First-principles data

crystal; space group; case; method; remark; E_f [eV per atom]; experiment
2H-zinc(II) sulfide; -; starting prototype: wurtzite; rSCAN; doubtful: it includes the strain energy of another functional's geometry; -0.98; ZnS (F-43m): formation enthalpy = -205.98 kJ/mol (298 K, more stable of two crystalline forms)
MgCdHg3Se5; Imm2, No. 44; -; PET-OMat-S (machine-learned potential); -; -0.48; -
Y2ScInN4; R3m, No. 160; -; DFT (PBE); doubtful: it includes the strain energy of another functional's geometry; -1.46; -
SnGe7C4; Cm, No. 8; -; DFT (PBEsol); -; 0.54; -
ScInAlN3; P-3m1, No. 164; -; DFT (PBEsol); doubtful: it includes the strain energy of another functional's geometry; -1.02; -
Hf6BSnSi; P-6, No. 174; -; DFT (PBEsol); -; -0.55; -
Mg5Zn3S4Se4; Cm, No. 8; -; DFT-LDA; doubtful: it includes the strain energy of another functional's geometry; -1.11; -
RuBN2; P-6m2, No. 187; -; DFT-LDA; doubtful: it relaxed to a cell whose proportions differ from the given one's by over 8%; 0.42; -
BaGaGeH; P3m1, No. 156; -; PET-MAD-S 1.6+D3(BJ) (machine-learned potential); -; -0.64; -
In3P2As; I-4m2, No. 119; -; DFT (PBEsol); -; -0.20; -
AlIn3P4; Cm, No. 8; -; r2SCAN meta-GGA; doubtful; -0.44; -
BeSnCTe; I212121; -; TPSS; doubtful: it includes the strain energy of another functional's geometry; 0.41; -
Ti2SiO2; I-4m2, No. 119; -; DFT-LDA; -; -1.72; -
In2BN3; P63mc, No. 186; -; DFT (PBE); doubtful: it includes the strain energy of another functional's geometry; 0.27; -
PdPtSi2; P21/m; -; PET-OMat-S (machine-learned potential); -; -0.61; -
GaAlO3; I4/mcm, No. 140; -; WC; doubtful: it includes the strain energy of another functional's geometry; -2.06; -
MgCuW2O8; P2, No. 3; -; revTPSS; doubtful: it includes the strain energy of another functional's geometry; -1.91; -
CuWSe4; P2/m; -; rSCAN; doubtful: it includes the strain energy of another functional's geometry; -0.19; -
PbLaAlO4; I4mm, No. 107; -; SevenNet-0 (machine-learned potential); -; -2.59; -
TaMo3; Immm, No. 71; -; SevenNet-l3i5 (machine-learned potential); -; -0.16; -
CsSn4As3; P4/mmm, No. 123; -; PET-MAD-S 1.6 (machine-learned potential); doubtful: it relaxed to a cell whose proportions differ from the given one's by over 8%; -0.01; -
In2GaAlAs4; Pmm2, No. 25; -; DFT (PBEsol); -; -0.27; -
TaTiSe4; P-3m1, No. 164; -; DFT-LDA; doubtful: it includes the strain energy of another functional's geometry; -0.92; -
Hf4NbC5; I4/mmm; -; DFT (PBEsol); -; -0.96; -
MoReTe4; P-6m2; -; rev-vdW-DF2; -; -0.01; -
Pb2SnTiO6; Amm2; -; SevenNet-l3i5 (machine-learned potential); -; -1.85; -
In2TeS; Fmmm, No. 69; -; DFT-LDA; doubtful: it includes the strain energy of another functional's geometry; -0.34; -
LiAuWCl6; R3, No. 146; -; rev-vdW-DF2; -; -0.92; -
PbAl2ZrO6; P4/mmm, No. 123; -; MACE-MPA-0+D3(BJ) (machine-learned potential); -; -2.71; -
α-PbO2-type magnesium hydride; -; relaxed from Pca21; DFT (PBEsol); -; -0.21; MgH2 (rutile, P42/mnm): formation enthalpy = -75.3 kJ/mol, or -0.26 eV/atom
In2TeO3; Pma2, No. 28; -; rVV10; -; -0.94; -
SnGe9; Cm, No. 8; -; PET-OMAD-S (machine-learned potential); -; 0.02; -